{"formula": "amorphous SiO2 with 4.1 OH per nm², carrying the product of Ru(chd)(CO)3 → Ru(chd)(CO)2* + CO", "case": "H2 adsorbed, surface cell area 1.45 nm², p = 10 Pa", "xc": "transition-state theory on optB88-vdW//r²SCAN+rVV10", "remark": "not checked against measurements; one patch of a glass that a learned potential made; the precursor's own reaction is doubtful; the slab has a lower form", "log₁₀ of the equilibrium fractional surface coverage of the undissociated molecule at 250 °C, reactions excluded": -7.3}